Computed values

## MgMn2FeC [P4/mmm, #123]
r²SCAN results
plasma frequency: 2.16 eV
rms Fermi velocity: 2.15 ×10⁵ m/s
resistivity times mean free path: 25.0 ×10⁻¹⁶ Ω m²
lowest plasma frequency: 2.10 eV
highest plasma frequency: 2.19 eV
resistivity times mean free path along best axis: 24.7 ×10⁻¹⁶ Ω m²

## OsGa3 [P4_2/mnm, #136]
r²SCAN results
gap slope with pressure: -10.2 meV/GPa
calculated gap slope with log volume: 1.38 eV
calculated least direct gap slope with log volume: -0.33 eV
hydrostatic bulk modulus: 135 GPa

## Pd2AgGe4 [R-3m]
r²SCAN results
colour CIELAB (L*): 84
colour CIELAB (a*): 0.00
colour CIELAB (b*): -1
colour CIELAB (C*): 1

## La2Au5Ge3 [Ibam]
r²SCAN results
states at the Fermi level per eV per atom of its element (La 5d): 0.68
states at the Fermi level per eV per atom of its element (La 4f): 0.098
states at the Fermi level per eV per atom of its element (Au 5d): 0.11
states at the Fermi level per eV per atom of its element (Ge 4s): 0.035
states at the Fermi level per eV per atom of its element (Ge 4p): 0.40

## chi-phase Zr5Re24
r²SCAN results
states at Fermi level with spin-orbit coupling: 0.75 per eV per atom

## CsTl2In3F12 [R-3m]
r²SCAN results
distance to the next valence band: 0.00 eV

## Y4Zr3O12 [P1, #1]
r²SCAN results
mean electron effective mass: 2.50 electron masses

## CsCaTiCl6 [C2, #5]
r2SCAN+U+rVV10 results
electron mass (at 6° from the normal to the bc plane): 16 m_e
electron mass (along b): 41 m_e
electron mass (at 6° from c): 42 m_e

## Na5Ce3Te8 [R-3m, #166]
r2SCAN+rVV10 results
electrons per atom (filled shells, Ce 5d): 2.1
electrons per atom (filled shells, Ce 4f): 1.1
band centre from the Fermi level (filled shells, Ce 4f): -0.58 eV
electrons per atom (filled shells, Te 5s): 1.7
band centre from the Fermi level (filled shells, Te 5s): -10.05 eV
electrons per atom (filled shells, Te 5p): 4.7

## kesterite Ag2ZnSnTe4
r2SCAN+rVV10 results
distance to the next valence band: 0.03 eV

## Rb3La2BiTe6 [C2/m]
r2SCAN+rVV10 results
energy above hull: 8 meV/atom
cohesive energy: 3.77 eV/atom
density: 5.25 g/cm³
formation energy with spin-orbit coupling: -1.371 eV/atom

## Rb3Dy3US8 [R-3m, #166]
r2SCAN+rVV10 results
mean Bader basin volume (Rb): 27.9 Å³
mean Bader basin volume (Dy): 15.8 Å³
mean Bader basin volume (U): 19.5 Å³
mean Bader basin volume (S): 33.1 Å³

## NaYP4O12 [P2_1/c, #14]
r2SCAN shifted to the HSE06 gap results
refractive index at 589 nm (along b): 1.60
refractive index at 589 nm (along a): 1.60
refractive index at 589 nm (perpendicular to the ab plane): 1.63

## Ca2Pd3CuSb4 [P-4m2, #115]
r²SCAN results
states at the Fermi level: 0.35 per eV per atom

## pyrochlore Er2Ru2O7
r²SCAN results
bulk over shear modulus: 2.16
longitudinal sound speed: 6.44 km/s
transverse sound speed: 3.45 km/s
mean sound speed: 3.85 km/s
Debye temperature: 506 K
minimum lattice thermal conductivity: 1.4 W/(m K)

## Ni2Pd3Cu [P4/mmm, #123]
r²SCAN results
states at the Fermi level: 1.15 per eV per atom

## RaPH [R3m, #160]
HSE results
calculated band gap: 1.7 eV

## Rh3SnBi2 [Cmcm, #63], Mössbauer signal from 119Sn nuclei
r²SCAN results
isomer shift against CaSnO3 or SnO2 (Sn): 1.79 mm/s
quadrupole splitting (Sn): -0.57 mm/s
field gradient Vzz (Sn): 6.81 ×10²¹ V/m²
field gradient's asymmetry (Sn): 0.07

## YbPdP [I4_1md, #109]
r²SCAN results
band centre from the Fermi level (filled shells, P 3p): -3.56 eV

## Y5RuAu4 [P4/mmm, #123]
r²SCAN results
unscreened plasma energy of free electrons: 4.72 eV
least unscreened plasma energy over polarisations: 4.44 eV
lowest plasmon: 12.10 eV
plasmonic quality −ε1/ε2 at 633 nm: 0.31
sunlight absorbed by an opaque piece: 40 %
daylight through a 10 nm film: 43 %

## LaAg2PuO2Se2 [P4mm, #99]
r²SCAN results
volume: 20 Å³ per atom

## CuMnTe4O10 [P4_2/nbc, #133]
r2SCAN+U results
electrons per atom (filled shells, Te 5p): 1.9
band centre from the valence band top (filled shells, Te 5p): -4.72 eV
electrons per atom (filled shells, O 2p): 5.0
band centre from the valence band top (filled shells, O 2p): -3.39 eV

## Sm3ReO8 [P21/c]
r²SCAN results
electron mass (at 27° from [101]): 1.6 m_e
electron mass (along b): 2.5 m_e
electron mass (at 12° from [10−1]): 18 m_e

## CuScSe2 [Pnma, #62]
r²SCAN results
nearest neighbours (Cu–Se): 2.38 Å
nearest neighbours (Sc–Se): 2.63 Å

## CsSn2VF8 [P-1, #2]
r2SCAN+U results
volume: 18 Å³ per atom

## Ca3WN3 [Cmcm]
r²SCAN results
mean Bader charge (Ca): 1.41 e
mean Bader charge (W): 1.02 e
mean Bader charge (N): -1.75 e

## HoPdGe [Imm2]
r²SCAN results
nearest neighbours (Pd–Ge): 2.53 Å
nearest neighbours (Ho–Pd): 2.93 Å
nearest neighbours (Ho–Ge): 2.96 Å

## C6H6N4O4 [P-1, #2]
r2SCAN+rVV10 results
electrons per atom (filled shells, N 2p): 2.9
band centre from the valence band top (filled shells, N 2p): -6.64 eV

## Ba2(BO3)Br [P-3m1, #164]
r²SCAN results
electrons per atom (filled shells, Ba 5p): 5.9
band centre from the valence band top (filled shells, Ba 5p): -11.18 eV
electrons per atom (filled shells, B 2p): 1.0
band centre from the valence band top (filled shells, B 2p): -3.89 eV
electrons per atom (filled shells, O 2p): 5.2
band centre from the valence band top (filled shells, O 2p): -2.28 eV

## Y3MgIr2PtZn2 [Amm2, #38]
r²SCAN results
permittivity at 633 nm (ε1): -6.4
permittivity at 633 nm (ε2): 19

## MgPd4Bi [C2/m, #12]
r²SCAN results
nearest neighbours (Mg–Pd): 2.77 Å
nearest neighbours (Pd–Pd): 2.77 Å
nearest neighbours (Pd–Bi): 2.86 Å

## LiBiCdF6 [P-31c, #163]
r2SCAN shifted to the HSE06 gap results
onset of direct absorption at 1 per μm: 5.96 eV
calculated onset above band gap: 0.35 eV
onset of direct absorption at 10 per μm: 6.18 eV
direct absorption at 589 nm: 0.00 per μm
efficiency of an ideal solar cell 0.5 μm thick by direct absorption: 0.0 %